Simulation summary

the gas-phase dissociative electron attachment e⁻ + NbOF3 → NbOF2⁻ + F / CCSD(T)//ωB97X-D3(BJ) (remark: not checked against measurements; some of this molecule's thresholds have a large triples correction) / thermochemical onset at 0 K 4.57 eV
H⁺ + CN⁻ ion-pair channel of gas-phase HCN under electron impact, parent molecule: hydrogen cyanide / B2GP-PLYP-D3(BJ)//ωB97X-D3(BJ) (remark: not checked against measurements) / thermochemical onset at 0 K 15.09 eV
gas-phase dissociative ionization e⁻ + Ta(OEt)3 → Ta(OEt)2 + OEt⁺ (rearranged) + 2 e⁻ / r2SCAN-D4//ωB97X-D3(BJ) (remark: not checked against measurements; a ground state's spin is unsure) / thermochemical onset at 0 K 11.06 eV
gas-phase dissociative electron attachment e⁻ + MgEt(NH2) → Mg(NH2)⁻ + C2H5 / ωB97M-V//ωB97X-D3(BJ) (remark: not checked against measurements) / thermochemical onset at 0 K 1.43 eV
the gas-phase dissociative ionization e⁻ + GeMe3F → GeMe3⁺ + F + 2 e⁻ / ωB97M-V//ωB97X-D3(BJ) (remark: not checked against measurements) / thermochemical onset at 0 K 12.00 eV
gas-phase ion-pair formation e⁻ + PH2Ph → PH2⁻ + Ph⁺ + e⁻ / CCSD(T)//ωB97X-D3(BJ) (remark: not checked against measurements) / thermochemical onset at 0 K 10.52 eV
electron-impact polar dissociation of AuS gas to S⁻ + Au⁺ / PBE0-D3(BJ)//ωB97X-D3(BJ) (remark: not checked against measurements; includes a large, rough spin-orbit shift) / thermochemical onset at 0 K 9.96 eV
gas-phase dissociative attachment (e + ZrH$_3$(SH) → SH⁻ + ZrH$_3$) / PBE0-D3(BJ)//ωB97X-D3(BJ) (remark: not checked against measurements) / thermochemical onset at 0 K 1.80 eV
gas-phase ion-pair dissociation e⁻ + LaCl$_3$(AsH$_3$) → LaCl$_2$(AsH$_3$)⁺ + Cl⁻ + e⁻ / ωB97M-V//ωB97X-D3(BJ) (remark: not checked against measurements) / thermochemical onset at 0 K 7.24 eV
gas-phase dissociative electron attachment e⁻ + InMe(NMe2)2 → In(NMe2)2⁻ + CH3 / r2SCAN-D4//ωB97X-D3(BJ) (remark: not checked against measurements) / thermochemical onset at 0 K 0.36 eV
gas-phase dissociative ionization e⁻ + SnEtCl2 → SnCl2 + C2H5⁺ + 2 e⁻ / r2SCAN-D4//ωB97X-D3(BJ) (remark: not checked against measurements) / thermochemical onset at 0 K 9.10 eV
the gas-phase dissociative electron attachment e⁻ + SiMe2(OEt)2 → SiMe2(OEt) + OEt⁻ / B2GP-PLYP-D3(BJ)//ωB97X-D3(BJ) (remark: not checked against measurements) / thermochemical onset at 0 K 3.55 eV
gas-phase dissociative electron attachment e⁻ + SiH2(NEtMe) → SiH(NEtMe) + H⁻ / B2GP-PLYP-D3(BJ)//ωB97X-D3(BJ) (remark: not checked against measurements) / thermochemical onset at 0 K 1.62 eV
the gas-phase dissociative electron attachment e⁻ + CF3CH2CF3 → CF3CHCF3⁻ + H, parent molecule: 1,1,1,3,3,3-hexafluoropropane / ωB97M-V//ωB97X-D3(BJ) (remark: not checked against measurements) / thermochemical onset at 0 K 1.84 eV
the gas-phase dissociative ionization e⁻ + Rh(allyl) → Rh + allyl⁺ + 2 e⁻ / PBE0-D3(BJ)//ωB97X-D3(BJ) (remark: not checked against measurements; a ground state's spin is unsure; an atom's spin-orbit lowering may be too small) / thermochemical onset at 0 K 11.07 eV
the gas-phase dissociative ionization e⁻ + TaF5(NHMe2) → TaF5⁺ + HNMe2 + 2 e⁻ / ωB97M-V//ωB97X-D3(BJ) (remark: not checked against measurements) / thermochemical onset at 0 K 14.90 eV